Calculated properties

- FeB-type TiSi (Pnma): r²SCAN elongation of the Wulff shape 1.2, degree of flatness of the equilibrium particle shape 1.005, percentage of total facet area from the dominant form in the equilibrium morphology 37 %, area-averaged γ of the equilibrium crystal shape (ECS) 1.82 J/m2, 5 nm particle formation energy -0.577 eV per atom, sphericity of the Wulff shape 0.92